DFT results

r²SCAN predicts that a neutral Ge vacancy (site 2 of 2) in HfZrGe2O8 [C2] (24-atom cell) has a net spin magnetic moment per cell of 4 Bohr magnetons and a max. atomic spin moment m_s of 0.692 Bohr magnetons.

PBE gives a neutral Ge-site vacancy (site 1 of 2) in Ge2SiN4 [Cc] (28 atoms/cell) a net spin magnetic moment per cell of 4 Bohr magnetons and a max. atomic spin moment m_s of 0.719 Bohr magnetons.

TPSS gives the neutral B self-interstitial in GaBSb2 [P-4m2] (32 atoms/cell) a net spin magnetic moment per cell of 1 Bohr magnetons and a max. atomic spin moment m_s of 0.131 Bohr magnetons.

vdW-DF-C09 predicts that a neutral Ge-site vacancy in ordered Ge0.25Si0.75 [Pmn2_1] (32-atom supercell at +1.5% (001) epitaxial strain) (remark: doubtful) has a net spin magnetic moment per cell of 0.422 Bohr magnetons and a max. atomic spin moment m_s of 0.094 Bohr magnetons.